DFT results

Sn9Si7 (P3m1); LDA; electronic DOS in a window of about ±0.4 eV centered on the Fermi energy: 0.177 states/eV per atom
hexagonal LiICl2 (P63/mmc); PET-OMAD-S (machine-learned potential); average volume per atom: 25.6 Å3/atom
orthorhombic SrLi2Ag (Cmcm); PET-OMat-S (machine-learned potential); polycrystalline shear modulus in the Voigt-Reuss-Hill approximation: 10.88 GPa; Young's modulus (Voigt–Reuss–Hill average): 27.88 GPa; Hill-averaged Poisson ratio: 0.282; longitudinal wave velocity of the polycrystalline aggregate: 3.294 km/s; aggregate shear-wave velocity VS: 1.816 km/s; Debye temperature ΘD from the average sound velocity: 202.5 K
PdSn4 (Ccce), +3% uniaxial strain along [100]; AM05; electronic DOS in a window of about ±0.2 eV centered on the Fermi energy: 0.410 states/eV per atom
tetragonal Sc2NiPd (P4/mmm); PET-OMat-S (machine-learned potential); average volume per atom: 17.1 Å3/atom
monoclinic BiCrI6 (C2); LAK; net magnetization: 0.38 μB/atom
trigonal SnZr3S4Se4 (P3m1); HSE06+D3(BJ) (remark: doubtful: it includes the strain energy of another functional's geometry); formation enthalpy: -1.34 eV/atom
monoclinic In2AlP2As (Cm); r²SCAN; ρ: 4.418 g cm⁻³; mean nearest-neighbour (NN) spacing: 2.450 Å; length of lattice vector a: 13.65 Å; b-axis length: 4.107 Å; c-axis length: 5.826 Å; interaxial angle β in the conventional cell: 115.1 deg